Simulation summary

* gaseous SO2Cl2, name: sulfuryl chloride: ωB97X-D3(BJ) S-O distance (center to ligand) 1.415 Å, S-Cl distance (center to ligand) 2.004 Å, Cl-S-Cl angle 100 degrees, Cl-S-O angle 108 degrees, O-S-O angle 123 degrees
* gaseous S(OH), name: hydroxosulfur: ωB97X-D3(BJ) S-O distance 1.626 Å
* gaseous S(OH)⁻, singlet, anion of: hydroxosulfur: ωB97X-D3(BJ) S-O distance 1.764 Å
* gaseous SO2Cl2⁻, doublet, anion of: sulfuryl chloride: ωB97X-D3(BJ) S-O distance (center to ligand) 1.439 Å, S-Cl distance (center to ligand) 2.354 Å, Cl-S-Cl angle 121 degrees, Cl-S-O angle 105 degrees, O-S-O angle 117 degrees
* gaseous SOCl2, name: thionyl chloride: ωB97X-D3(BJ) S-O distance 1.434 Å, S-Cl distance (center to ligand) 2.060 Å, Cl-S-Cl angle 97 degrees, Cl-S-O angle 107 degrees
* gaseous SO2Br, name: bromodioxosulfur: ωB97X-D3(BJ) S-O distance (center to ligand) 1.433 Å, S-Br distance 2.269 Å, Br-S-O angle 108 degrees, O-S-O angle 122 degrees
* gaseous SO2Cl2⁺, doublet, cation of: sulfuryl chloride: ωB97X-D3(BJ) S-O distance (center to ligand) 1.458 Å, S-Cl distance (center to ligand) 1.916 Å, Cl-S-Cl angle 106 degrees, Cl-S-O angle 112 degrees, O-S-O angle 103 degrees
* gaseous SOBr2, name: thionyl bromide: ωB97X-D3(BJ) S-O distance 1.439 Å, S-Br distance (center to ligand) 2.231 Å, Br-S-Br angle 97 degrees, Br-S-O angle 108 degrees